Simulation summary

Compound  Space group  Case  Theory  Remark  Result
Au3Ag2Zn2  C2/m  -  r2SCAN meta-GGA  -  ΔE<sub>f</sub> -0.12 eV atom⁻¹
ordered InTe<sub>0.5</sub>Se<sub>0.5</sub>  P6<sub>3</sub>mc, #186  2D sheet, 1 layer  vdW-DF2  doubtful  E<sub>vac</sub> − E<sub>CBM</sub> 5.44 eV
SrLa4Pt4  -  (100) film, about 10 Å thick (on the ordered crystal's own axes), with Sc for the outermost La  HISS  -  workfunction 3.18 eV
Sr3RhN3  P63/m  -  DFT (PBEsol)  -  mean density of states in a window of roughly ±0.4 eV centred on E<sub>F</sub> 0.615 states/eV per atom